Simulation summary

optB88-vdW//rev-vdW-DF2 gives the WCl5 adsorbate on W(110) (remark: the same calculation in rev-vdW-DF2 missed its lab check; some starts fell apart, so it may be short-lived) an E_ads (negative if bound) of -5.54 eV and a formation energy, ΔE_form, using solid W, HCl gas and H2 gas as references of -6.61 eV.
r2SCAN+rVV10 predicts that a freestanding Hf0.5Zr0.5O2 membrane with (100) faces and 6 cation layers, derived from the monoclinic P21/c polymorph (Hf and Zr in alternate planes, with 1 HCl taken up on each face per 27 Å² cell) (remark: not checked against measurements; sensitive to the arrangement of H) has a mean Bader charge of the cations in cation layer 1 from the higher-vacuum-level face of 2.61 e, a mean Bader charge of the cations in cation layer 2 from the higher-vacuum-level face of 2.66 e, a mean Bader charge of the cations in cation layer 3 from the higher-vacuum-level face of 2.66 e, a mean Bader charge of the cations in cation layer 4 from the higher-vacuum-level face of 2.66 e, a mean Bader charge of the cations in cation layer 5 from the higher-vacuum-level face of 2.66 e and a mean Bader charge of the cations in cation layer 6 from the higher-vacuum-level face of 2.61 e.
r2SCAN+rVV10//rev-vdW-DF2 gives gamma-zirconium monohydride (remark: not checked against measurements) an enthalpy of formation at 298 K from solid Zr and H2 gas at 1 bar (harmonic approximation) of -0.484 eV per atom.
r2SCAN gives a H interstitial in cubic scandium oxide in Ia-3 (in its lowest form at each charge) (remark: not checked against measurements) a lowest principal value of the defect elastic dipole, q = -1, Fermi energy at the valence-band maximum (expansion positive) of 2.5 eV, a middle principal elastic dipole moment at charge -1, Fermi level at VBM (sign convention: positive expands the crystal) of 4.9 eV and a largest elastic dipole eigenvalue at charge -1, Fermi energy at the valence-band maximum (positive if the lattice expands) of 4.9 eV.